DFT results

## F⁻ attack on the Si-Si bond of SiH₃-SiH₃ in aqueous solution (silicon cluster model), 2 additional explicit water molecules, 1 M etchant, associative mechanism
r2SCAN-D4/SMD//B3LYP-D4 results
remark: this method missed its lab check; no saddle was found, so a constrained structure stands in for it; in ωB97M-V/SMD it lies below a neighboring minimum, so is no barrier from that side
Gibbs energy of the second transition state relative to the separated reactants (Si-Si breaks, 25 °C): 71.6 kJ/mol